With HISS, we obtain for a stack of Al-doped HfO2/SiO2 on Si(001) (interface 3, the second interface of SiO2 with HfO2) (remark: one small model of the interface; the same calculation in HSE06 missed its lab check) a valence band offset (VBM of amorphous SiO2 less that of amorphous HfO2) of -0.58 eV and a conduction band offset (CBM of amorphous HfO2 less that of amorphous SiO2) of -1.60 eV.